Simulation summary

compound  space group  method  shear modulus μ [GPa]  Young's modulus [GPa]
cubic K2SiF6  Fm-3m  DFT-PBE  9  23
Os6GaB3  P-6m2, No. 187  DFT (r2SCAN)  193  487
Cu4TiS4  I-42m, No. 121  DFT (r2SCAN)  30  79
MgSn2  Immm, No. 71  DFT-PBE  11  30
Hf2CdN  P6_3/mmc, No. 194  DFT (r2SCAN)  86  215
Cr2TiO5  C2/c, No. 15  DFT (r2SCAN)  112  285
EuSnP  P4/nmm, No. 129  DFT (r2SCAN)  34  84
Tl2SiF6  Fm-3m, No. 225  DFT (r2SCAN)  6  17